{"compound": "Ge3AsP2", "space_group": "C2/m", "method": "sX-LDA", "theoretical lowest direct bandgap [eV]": 0.971}
{"compound": "perovskite RuYO3", "system": "(100) surface, 5.8 Å thick film", "method": "PBEsol", "remark": "doubtful", "E_surf [J/m²]": 1.57}